An O atom (neighbours Zn at 1.83 Å (which has 3 O), Zn at 2.07 Å (4 O), Zn at 2.08 Å (4 O), Zn at 2.09 Å (4 O); 2.38 Å from the defect) at an O vacancy (charge +2; the missing O was bonded to 1 In and 3 Zn; nearest metals Zn at 2.1 Å, Zn at 2.3 Å, In at 2.6 Å, Zn at 2.9 Å and Zn at 2.9 Å) in amorphous In-Zn oxide (In:Zn = 1:2) was studied in DFT (r2SCAN) (remark: such values missed their lab check; a learned potential made the glass), where its ¹⁷O C_Q equals 4.15 MHz and its η$_Q$ equals 0.32.
An O atom (bonded to 1 In and 2 Ga; 3.34 Å from the defect) at interstitial H (charge +1; as a hydroxyl; nearest metals Ga at 2.4 Å, Ga at 2.6 Å, Ga at 2.9 Å, Ga at 2.9 Å and In at 3.1 Å) in a-In-Ga-O (cation ratio In:Ga = 1:5) was studied in LAK on r2SCAN geometries (remark: such values missed their lab check; a learned potential made the glass; includes a lasting rearrangement of the glass), where its ¹⁷O C_Q equals -3.84 MHz.
Within DFT (r2SCAN), an O atom (neighbours Ga at 1.83 Å (which has 4 O), Ga at 1.84 Å (4 O), Zn at 2.08 Å (4 O); 2.72 Å from the defect) at interstitial H (charge -1; as H on metal; nearest metals Zn at 1.7 Å, Zn at 1.8 Å, Ga at 3.0 Å, Ga at 3.1 Å and Ga at 3.1 Å) in a-Ga-Zn-O (cation ratio Ga:Zn = 1:1) (remark: such values missed their lab check; a learned potential made the glass; usually not the lowest form at this charge) is found to have a ¹⁷O C_Q of 4.99 MHz and a η$_Q$ of 0.58.
An O atom (bonded to 4 Zn; to 5 Zn without the defect; 1.88 Å from the defect) at interstitial H (charge -1; as a hydroxyl; nearest metals Zn at 2.5 Å, Zn at 2.6 Å, Zn at 2.7 Å, Zn at 2.8 Å and Zn at 2.9 Å) in amorphous Ga-Zn oxide (Ga:Zn = 1:5) was studied in LAK on r2SCAN geometries (remark: such values missed their lab check; a learned potential made the glass; metals trap two of the electrons, and in HSE06 such forms are almost never as stable as charge +1; includes a lasting rearrangement of the glass), where its ¹⁷O C_Q equals 3.67 MHz.
An O atom (bonded to 4 Zn; 3.17 Å from the defect) at interstitial H (charge -1; as H on metal; nearest metals Zn at 1.7 Å, Zn at 1.8 Å, Zn at 2.4 Å, Zn at 3.0 Å and Zn at 3.3 Å) in a-In-Zn-O (cation ratio In:Zn = 1:3) was studied in LAK on r2SCAN geometries (remark: such values missed their lab check; a learned potential made the glass; it may ionize in a larger cell; usually not the lowest form at this charge; the sign means little, as η is near 1), where its ¹⁷O C_Q equals -2.07 MHz.
An O atom (bonded to 4 In; 3.51 Å from the defect) at interstitial H (charge -1; as H on metal; nearest metals In at 2.1 Å, In at 2.2 Å, In at 2.4 Å, In at 2.5 Å and In at 3.2 Å) in In$_2$O$_3$ in the amorphous state was studied in LAK on r2SCAN geometries (remark: such values missed their lab check; a learned potential made the glass; usually not the lowest form at this charge; includes a lasting rearrangement of the glass), where its ¹⁷O C_Q equals -1.72 MHz.
An O atom (bonded to 2 In and 2 Ga; 2.75 Å from the defect) at an O vacancy (charge 0; the missing O was bonded to 1 In and 2 Ga; nearest metals Ga at 1.5 Å, Ga at 1.8 Å, In at 2.9 Å, In at 2.9 Å and Zn at 3.2 Å) in a-In–Ga–Zn–O with cation ratio In:Ga:Zn = 1:2:1 was studied in HSE06 on r2SCAN geometries (remark: such values missed their lab check; a learned potential made the glass), where its ¹⁷O C_Q equals -2.63 MHz.
An O atom (bonded to 2 Ga and 1 Zn; 3.59 Å from the defect) at interstitial H (charge -1; as H on metal; nearest metals Ga at 1.7 Å, Zn at 1.9 Å, Zn at 2.6 Å, Ga at 3.1 Å and Ga at 3.3 Å) in amorphous In-Ga-Zn oxide (In:Ga:Zn = 1:4:1) was studied in LAK on r2SCAN geometries (remark: such values missed their lab check; a learned potential made the glass; usually not the lowest form at this charge), where its ¹⁷O C_Q equals 4.32 MHz.